orthorhombic Nb₂CN (Pmmn), ε = +2% along [001], all other strain components zero; DFT-r2SCAN; density of states within about 0.2 eV of the Fermi energy: 0.402 states/eV per atom
L12 Pd₃Au, biaxial ε_∥ = +1%, (110) plane; DFT-r2SCAN; density of states within about 0.2 eV of the Fermi energy: 1.180 states/eV per atom; energy relative to the unstrained structure: 2.440 meV/atom; ⟨σ_∥⟩ (tension positive): 2.478 GPa
tetragonal Mn₆ZnGeC₂ (P4/mmm), under +2.25% shear between [100] and [001]; PW91; density of states within about 0.2 eV of the Fermi energy: 0.755 states/eV per atom; spin polarization around the Fermi energy: -44.58 %; largest atomic spin magnetic moment: 2.331 μB
beta′-AgZn, biaxial ε_∥ = +1%, (001) plane; MS2; density of states within about 0.2 eV of the Fermi energy: 0.243 states/eV per atom; mean magnitude of the group velocity on the Fermi surface: 14.09 10⁵ m/s
rhombohedral hafnium niobium titanium carbide (HfNb₂TiC₄) (R3m); DFT-r2SCAN; density of states within about 0.2 eV of the Fermi energy: 0.282 states/eV per atom
HgSiN2 (P3m1), at 5 GPa; DFT-r2SCAN (remark: doubtful); density of states within about 0.2 eV of the Fermi energy: 0.055 states/eV per atom
AuPdZn2 (Fm-3m); DFT-r2SCAN; density of states within about 0.2 eV of the Fermi energy: 0.305 states/eV per atom; mean magnitude of the group velocity on the Fermi surface: 11.72 10⁵ m/s
tetragonal titanium zirconium carbide (TiZrC₂) (P4/mmm), at the lattice parameters of TiTaC₂; SCAN; density of states within about 0.2 eV of the Fermi energy: 0.132 states/eV per atom
In4P3Cl3 (P-1); optB88-vdW; density of states within about 0.2 eV of the Fermi energy: 0.359 states/eV per atom
trigonal tantalum vanadium carbide (Ta₂VC₃) (P3̄m1), -1.6% strain applied along the [0001] axis; DFT-PBE; density of states within about 0.2 eV of the Fermi energy: 0.410 states/eV per atom; energy relative to the unstrained structure: 3.728 meV/atom; uniaxial tensile stress (negative in compression): -7.000 GPa
cubic platinum palladium silicide (PtPdSi) (F4̄3m), ε = +3% along [001], all other strain components zero; DFT-r2SCAN; density of states within about 0.2 eV of the Fermi energy: 0.397 states/eV per atom; mean magnitude of the group velocity on the Fermi surface: 7.382 10⁵ m/s; energy relative to the unstrained structure: 5.210 meV/atom; uniaxial tensile stress (negative in compression): 4.384 GPa
Ni3Sn2Bi2 (C2/m), -3% biaxial strain in the (010) plane; DFT-r2SCAN (remark: doubtful: the k-mesh, or the interpolation on it, may be too coarse); density of states within about 0.2 eV of the Fermi energy: 0.420 states/eV per atom
Nb2Ti3N5 (I4/mmm), +1% uniaxial strain along [100]; DFT-PBEsol; density of states within about 0.2 eV of the Fermi energy: 0.438 states/eV per atom; energy relative to the unstrained structure: 1.276 meV/atom; uniaxial tensile stress (negative in compression): 4.203 GPa
orthorhombic Li₂Ca₂SbAs (Pmm2); revTPSS; density of states within about 0.2 eV of the Fermi energy: 0.221 states/eV per atom
SmLaRh2Ni2 (Imm2); PBE+U; density of states within about 0.2 eV of the Fermi energy: 0.610 states/eV per atom; spin polarization around the Fermi energy: 14.28 %; largest atomic spin magnetic moment: 5.797 μB
hcp rhenium, -0.8% strain applied along the [11̄00] axis; DFT-PBE; density of states within about 0.2 eV of the Fermi energy: 0.802 states/eV per atom; energy relative to the unstrained structure: 1.407 meV/atom; uniaxial tensile stress (negative in compression): -3.815 GPa